DFT results

Within HSE, Br6 Gd1 Rb3 (space group C2, No. 5) is found to have a theoretical minimum direct band gap of 5.62 eV.